Calculations on LiAg₂AsSe₄ [I4̄] with r2SCAN+rVV10 yield a volume per atom of 24.6 Å³ per atom.
Calculations on Hg₂SIBr [C2/m] with r2SCAN+rVV10 yield a volume per atom of 31.1 Å³ per atom.
Calculations on ordered Hf₀.₇₅Zr₀.₂₅Rh [R3̄m] with r²SCAN yield a volume per atom of 17.4 Å³ per atom.
Calculations on Sc₄N₃F₂ [C2/m] with r²SCAN yield a volume per atom of 12.6 Å³ per atom.
With r²SCAN, we obtain for Sc5Pd2As [I4/mcm] a volume per atom of 20.0 Å³ per atom.
With r²SCAN, we obtain for Y₄Au₉Al₁₃ [P6̄m2] a volume per atom of 18.6 Å³ per atom.
Calculations on Y₃Ag₂Sn [Cmmm] with r²SCAN yield a volume per atom of 24.9 Å³ per atom.
Calculations on Zr6VBi2 [P-62m] with r²SCAN yield a volume per atom of 22.9 Å³ per atom.
Calculations on Cs5PdAs2 [P63/mmc] with r2SCAN+rVV10 yield a volume per atom of 40.8 Å³ per atom.
With r²SCAN, we obtain for Re₂Al [I4/mmm] a volume per atom of 14.2 Å³ per atom.
Calculations on Mg₃ZnGa₃ [C2/m] with r²SCAN yield a volume per atom of 18.9 Å³ per atom.
With r2SCAN+U, we obtain for Li₄Ni₃Mn(PO₄)₄ [Pm] a volume per atom of 10.1 Å³ per atom.
With r2SCAN+rVV10, we obtain for Na₂(NH₃)₃BC₃N₃ [Cmc2₁] a volume per atom of 11.0 Å³ per atom.
Calculations on Ba3P2 [I-42d] with r2SCAN+rVV10 yield a volume per atom of 35.0 Å³ per atom.
Calculations on HfTaMo [Amm2] with r²SCAN yield a volume per atom of 18.8 Å³ per atom.
Calculations on Mg₃Pd₃Zn₂ [Immm] with r²SCAN yield a volume per atom of 15.3 Å³ per atom.
With r²SCAN, we obtain for Zr₉In₂Sn [P4/mmm] a volume per atom of 22.2 Å³ per atom.
With r²SCAN, we obtain for TiMoP₂ [Imm2] a volume per atom of 14.7 Å³ per atom.
Calculations on Mg₃PdGa [Pm] with r²SCAN yield a volume per atom of 18.4 Å³ per atom.
With r²SCAN, we obtain for MgRhSb [Pnma] a volume per atom of 19.4 Å³ per atom.
Calculations on Cs₂LiCu₃F₁₂ [R3̄m] with r²SCAN yield a volume per atom of 14.4 Å³ per atom.
With r²SCAN, we obtain for ordered K₀.₅Li₀.₅YO₂ [Cmcm] a volume per atom of 14.2 Å³ per atom.
Calculations on BaIr4Si4 [I4/m] with r²SCAN yield a volume per atom of 17.6 Å³ per atom.
Calculations on Sr6Rh2Pd [P-31m] with r²SCAN yield a volume per atom of 36.7 Å³ per atom.